DFT results

* hafnium titanium carbide (HfTiC₂) in Pmmn: GGA-PBE DOS near EF (about ±0.2 eV) 0.147 states/eV per atom
* PdSeS in P2₁/c, neutral hydrogen at an interstitial site (Hᵢ), 24-atom cell, from the pure elements: rVV10 energy of formation 0.60 eV
* niobium tungsten oxide (NbWO₄) in Cmmm, (100)-oriented surface, 10.5 Å film: r²SCAN DOS near EF (about ±0.2 eV) 0.454 states/eV per atom
* molybdenum tungsten sulfide (MoW₃S₈) in R3m, two-dimensional crystal, 2 layers: PBE+D3(BJ) (remark: doubtful) electron affinity χ 3.96 eV
* Zn₂PBr in R3m, two-dimensional crystal, 1 layer: PET-OMat-S+D3(BJ) (machine-learned potential) cleaving energy 0.29 J/m²
* aluminum indium antimonide (Al₃InSb₄) in P4̄3m, germanium dopant on an antimony site (Ge_Sb), 12.5% Ge: mBJ theoretical largest gap near EF 1.218 eV, theoretical HOMO-LUMO gap 0.000 eV
* Mg-Y-Ag compound MgYAg in P31m, calcium dopant on an yttrium site (Ca_Y), 1 in 9: r²SCAN DOS near EF (about ±0.4 eV) 0.779 states/eV per atom
* BeBr2 in Ibam, Se substituting for Br, 1 in 20: PBE+D3(BJ) unit cell dimension a 5.419 angstrom, unit-cell parameter b 10.56 angstrom, unit cell dimension c 5.503 angstrom, average bond length at the dopant site (2 nearest neighbors) 2.200 angstrom, relative change in mean atomic volume -0.937 %